Simulation summary

RbCuO2 in #63 by r2SCAN meta-GGA -> ΔHf -1.14 eV atom⁻¹
PbCl2-type BaBrCl in Pnma by r²SCAN+rVV10 -> ΔHf -2.75 eV atom⁻¹